Simulation summary

the elementary step CH4* → CH3* + H* on I-covered Ru(0001) with 5.9 preadsorbed I atoms per nm² (1.02 nm² surface supercell) was studied in RPBE//rev-vdW-DF2 (remark: not checked against measurements), where its reaction energy (each species adsorbed separately) equals 0.74 eV. Within rev-vdW-DF2, splitting of (CH3)2NNH2* into co-products N(CH3)2* and NH2* on the (110) face of molybdenum (remark: not checked against measurements) is found to have a reaction energy (each species adsorbed separately) of -2.32 eV.